According to MACE-MPA-0 (machine-learned potential), In3Ga2P4Sb (Cm) has a θD from the mean sound velocity of 285.7 K. At the SevenNet-l3i5+D3(BJ) (machine-learned potential) level, Sb2SnTeSe4 (P1) shows a θD from the mean sound velocity of 102.9 K. At the DFT-PBEsol level, the Ti-Cu compound TiCu2 (P6/mmm) shows a θD from the mean sound velocity of 417.9 K. According to DFT-PBEsol, the Mg-Hf-In compound MgHf2In3 (Cmmm) has a θD from the mean sound velocity of 283.9 K.